First-principles data

a-La₂₀Al₂₀O₆₀, C_O, mean over sites by DFT (r2SCAN) (remark: the same calculation in HSE06 failed its lab check; a learned potential made the glass) → (-2/+1) charge transition level above the VBM 2.81 eV
a-Ti₃₃.₃₃O₆₆.₆₇, Naᵢ, mean over sites by DFT (r2SCAN) (remark: the same calculation in HSE06 failed its lab check; a learned potential made the glass) → (0/+1) charge transition level above the VBM 2.84 eV
a-Zr₃₃.₃₃O₆₆.₆₇, Lu_Zr, mean over sites by hybrid DFT (HSE06) (remark: this method failed its lab check; a learned potential made the glass) → acceptor ionization energy (-1/0) 0.98 eV, (-1/0) charge transition level below the CBM 4.23 eV
a-In₄₀O₆₀, Pd_In, mean over sites by DFT (r2SCAN) (remark: the same calculation in HSE06 failed its lab check; a learned potential made the glass; only 2 of 6 sites gave a value) → (-3/-2) charge transition level above the VBM 2.40 eV